Computed values

At the r2SCAN level, CsZnSb in P-6m2 shows a ΔE_f of -0.5 eV atom⁻¹.
At the PET-MAD-S 1.6+D3(BJ) (machine-learned potential) level, Ba₂ZrSnO₆ in Fm3̄m (pressure: 2 GPa) shows a Tr(κ_L)/3 at 300 K of 10.72 W m⁻¹ K⁻¹ and an average lattice thermal conductivity of the isotopically pure crystal at 300 K of 10.88 W m⁻¹ K⁻¹.
At the PBEsol level, CaZnAsN in P4/nmm (remark: without LO-TO splitting) shows a highest optical phonon frequency at Γ of 742 cm^-1.
According to HSE06, La₂Ni₂AlSi in P4mm has a c33 of 52.89 GPa, a c44 of 16.56 GPa, a ν_VRH of 0.313, a longitudinal sound speed in the polycrystalline material of 3.817 km s⁻¹, a transverse sound velocity v_t of the polycrystalline aggregate of 1.993 km s⁻¹ and a Debye temperature derived from elastic moduli of 240.6 K.
At the MS-PBEl level, CsLiCdO₂ in P3m1 shows a ΔE_f of -1.1 eV atom⁻¹.
According to AM05, Ga₂AlBAs₄ in R3m (remark: doubtful: it includes the strain energy of another functional's geometry) has a ΔE_f of -0.1 eV atom⁻¹.
According to PET-OMat-S (machine-learned potential), MgZn₄SSe₄ in R3m (remark: without LO-TO splitting) has a highest optical phonon frequency at Γ of 326 cm^-1.
At the PBEsol+DMFT level, Co₄N in Pm3̄m shows a maximum PM-phase persistent d-shell moment of 1.727 Bohr magnetons and a maximum instantaneous local moment of a d shell of 1.916 Bohr magnetons.
At the PBEsol level, TaNb₂Cu₆In₃ in Cmmm shows a lowest zone-center optical phonon frequency (negative if imaginary) of 50.29 cm^-1.
According to PBEsol, Ca₄SnP in P4/mmm (remark: without LO-TO splitting) has a highest optical phonon frequency at Γ of 210 cm^-1.
According to r2SCAN, Be₅Zr in P6/mmm has a K_0 of 129 GPa.
At the optPBE-vdW level, BaGeF₆ in R3̄ shows a lowest zone-center optical phonon frequency (negative if imaginary) of 75.09 cm^-1.
At the PBEsol level, SrSnO₃ in Cmcm (-0.8% [100] uniaxial strain) shows a strain-induced change in total energy of 0.776 meV/atom and a stress along the uniaxial loading direction (positive for tension) of -2.371 GPa.
At the PBEsol level, TiWN₂ in P6̄m2 shows a mean density of states in a window of roughly ±0.2 eV centred on E_F of 0.416 states/eV per atom and a ⟨v_F⟩ of 5.573 10⁵ m/s.
According to optPBE-vdW, CrB-type YSi in Cmcm (-4.5% uniaxial strain along [010]) has a mean density of states in a window of roughly ±0.2 eV centred on E_F of 0.528 states/eV per atom, a ⟨v_F⟩ of 4.342 10⁵ m/s, a strain-induced change in total energy of 29.42 meV/atom and a stress along the uniaxial loading direction (positive for tension) of -9.807 GPa.
According to LDA, rock-salt RbCl in Fm-3m has a calculated bandgap energy of 4.8 eV. Measurements on RbCl (Fm-3m) find a band gap of 8.2 eV (NaCl type).
According to PBEsol, Ti₂VRh in P4/mmm (remark: without LO-TO splitting) has a highest optical phonon frequency at Γ of 305 cm^-1.
According to HISS, Ba₆SiGeO₂ in Imm2 (pressure: 2 GPa) has a calculated E_g (direct) of 0.345 eV.
According to SOGGA11, Ti₂IrNi₃ in R3̄m has an average volume per atom of 14 Å³ per atom.
At the rVV10 level, Be₄SeS₃ in I4mm shows a ΔE_f of -0.9 eV atom⁻¹.
According to r2SCAN+rVV10, 2H-MoTe2 in P63/mmc (+2.4% shear strain between [11-20] and [0001]) has a mean nearest-neighbour distance of 2.718 Å, a shortest Mo nearest-neighbour distance of 2.718 Å and a largest Mo–ligand distance in the first coordination shell of 2.723 Å.
At the r2SCAN level, Hf₄Pt₄ZnHg₃ in P1̄ shows an average distance between Hg and its 12 nearest neighbours of 3.000 Å.
According to r2SCAN+D3(BJ)-ATM, Ca₂O₅I in C2 has a calculated bandgap energy of 0.0 eV.
According to PBEsol, YCd₅ in F4̄3m has a mean density of states in a window of roughly ±0.2 eV centred on E_F of 0.462 states/eV per atom, a c11 of 60.68 GPa, a c12 of 63.14 GPa and a c44 of 19.66 GPa.
According to r2SCAN, Ti4AuGaC2 in P-6m2 has a calculated density of 7.294 g/cm³, a mean nearest-neighbour distance of 2.294 Å, a lattice parameter along the a axis of 3.064 Å, a cell length c of 13.50 Å and a ⟨d_NN⟩ (Ga site, 12-fold coordination) of 2.940 Å.
According to HISS+SOC, Ba₂IrZnN in P4/mmm has a lowest zone-center optical phonon frequency (negative if imaginary) of 32.68 cm^-1.
At the LAK level, Si₂SnGe in Cc shows an average volume per atom of 25 Å³ per atom.
At the GAM level, Cd₂HgZnS₄ in P4̄m2 (remark: without LO-TO splitting) shows a highest optical phonon frequency at Γ of 276 cm^-1.
According to HISS, Cu₂MnGeS₂Te₂ in Fmm2 has a calculated bandgap energy of 1.3 eV.
According to r2SCAN, Li₅PS in P4/mmm has a CBM effective mass of 0.51 m_e.
According to r2SCAN+D3(BJ), Ba₂TlO₃Br in P4/nmm has a ΔE_f of -2.2 eV atom⁻¹.
According to PBEsol, Cd₇Sn₃ in C2/m has a K_0 of 57 GPa.